First-principles data

YPt2Ge2 (yttrium platinum germanide) (P4/nmm)
functional: N12
remark: doubtful: it includes the strain energy of another functional's geometry
formation energy: -0.89 eV per atom

Hf4InGaN2 (hafnium indium gallium nitride) (P-6m2)
functional: r2SCAN+SOC
remark: doubtful: it includes the strain energy of another functional's geometry
formation energy: -1.18 eV per atom

Mg5HfAu6 intermetallic (C2/m)
functional: MACE-MPA-0 (machine-learned potential)
formation energy: -0.58 eV per atom

GaAlTe3 (gallium aluminum telluride) (Cc)
functional: HSE06
formation energy: -0.49 eV per atom

SnHg3S4 (tin mercury sulfide) (I-42m)
functional: PET-OMat-S (machine-learned potential)
formation energy: -0.13 eV per atom

Rb3TcO4 (rubidium technetium oxide) (I-42m)
functional: HSE06
formation energy: -1.57 eV per atom

Nb2Sn2Te5SSe2 (Cm)
functional: rev-vdW-DF2
remark: doubtful: it includes the strain energy of another functional's geometry
formation energy: -0.35 eV per atom

Y4NiPd3Si2 (yttrium nickel palladium silicide) (Cm)
functional: LDA
remark: doubtful: it includes the strain energy of another functional's geometry
formation energy: -0.87 eV per atom

Ga3In3SeTe5 (Cm), nanosheet, 1 ML
functional: PBEsol+D3(BJ)
remark: doubtful: it includes the strain energy of another functional's geometry
formation energy: -0.13 eV per atom

MnFe5Co2Ni2 intermetallic (P4mm)
functional: PET-OMat-S (machine-learned potential)
formation energy: 0.01 eV per atom

Ba3Mg2Cd2Au4 intermetallic (Imm2)
functional: LDA
remark: doubtful: it includes the strain energy of another functional's geometry
formation energy: -0.54 eV per atom

Ni6TiGe4 (nickel titanium germanide) (P-6m2)
functional: PBEsol
formation energy: -0.42 eV per atom

Ti5NbCo6 (Immm)
functional: HSE06
remark: doubtful: it includes the strain energy of another functional's geometry
formation energy: -0.09 eV per atom

MgLa2SnO6 (magnesium lanthanum tin oxide) (R-3)
functional: optB88-vdW
remark: doubtful: it includes the strain energy of another functional's geometry
formation energy: -3.04 eV per atom

Cs2Ni3Te4 (cesium nickel telluride) (Fmmm)
functional: r²SCAN
remark: doubtful: two programs disagree under PBEsol
formation energy: -0.58 eV per atom

Ca2PdIn8 intermetallic (P4/mmm)
functional: PBEsol
formation energy: -0.40 eV per atom

Ba2YSnO6 (barium yttrium tin oxide) (Fm-3m)
functional: r²SCAN
formation energy: -2.75 eV per atom

SrCaAg2F8 (strontium calcium silver fluoride) (I422)
functional: r²SCAN
formation energy: -2.77 eV per atom

Rb2K4SbBi (P-6m2)
functional: AM05
remark: doubtful: it includes the strain energy of another functional's geometry
formation energy: -0.33 eV per atom

Zr3Ti3Ge2Si (P-62m)
functional: PET-OMat-S (machine-learned potential)
formation energy: -0.77 eV per atom

LiBaAlF6 (lithium barium aluminum fluoride) (P312)
functional: r²SCAN
formation energy: -3.89 eV per atom

GaAlSe3 (gallium aluminum selenide) (Cc)
functional: PET-OMat-S (machine-learned potential)
formation energy: -0.71 eV per atom

YGaSe2 (yttrium gallium selenide) (R-3m)
functional: WC
remark: doubtful: it includes the strain energy of another functional's geometry
formation energy: -1.34 eV per atom

La2CoAg intermetallic (P2_1/m)
functional: r2SCAN+rVV10
formation energy: -0.08 eV per atom